MgLa2InN (space group No. 123) / r2SCAN+SOC / density of electronic states g(E) within roughly 0.2 eV on either side of the Fermi level 0.269 states/eV per atom
LaCuAs (space group No. 194), lattice fixed to that of LaAgAs / HISS / density of electronic states g(E) within roughly 0.2 eV on either side of the Fermi level 0.758 states/eV per atom
NiAgTe (space group No. 216), lattice fixed to that of NiCuTe / WC / density of electronic states g(E) within roughly 0.2 eV on either side of the Fermi level 0.473 states/eV per atom / average v_F 6.576 10⁵ m/s / largest atomic spin magnetic moment 0.000 Bohr magnetons
Mg3Pd3In (space group No. 166) / PBEsol / density of electronic states g(E) within roughly 0.2 eV on either side of the Fermi level 0.369 states/eV per atom / G_VRH 28.20 GPa / Young's modulus (Voigt–Reuss–Hill average) 76.89 GPa / elastic tensor component C11 155.0 GPa / elastic tensor component C12 78.64 GPa / elastic tensor component C13 60.51 GPa
In2Au2Sn (space group No. 164) / revTPSS (remark: doubtful) / density of electronic states g(E) within roughly 0.2 eV on either side of the Fermi level 0.378 states/eV per atom
CoNi2Al (space group No. 166) / HSE06 / density of electronic states g(E) within roughly 0.2 eV on either side of the Fermi level 0.458 states/eV per atom / spin polarisation in the vicinity of the Fermi level -51.34 % / largest atomic spin magnetic moment 2.070 Bohr magnetons
In5NAs4 (space group Imm2) / LDA / density of electronic states g(E) within roughly 0.2 eV on either side of the Fermi level 0.035 states/eV per atom
In2Ga2N3Sb (space group No. 160) / PBEsol / density of electronic states g(E) within roughly 0.2 eV on either side of the Fermi level 0.198 states/eV per atom / G_VRH 27.68 GPa / Young's modulus (Voigt–Reuss–Hill average) 75.69 GPa / elastic tensor component C11 133.3 GPa / elastic tensor component C12 65.18 GPa / elastic tensor component C13 75.59 GPa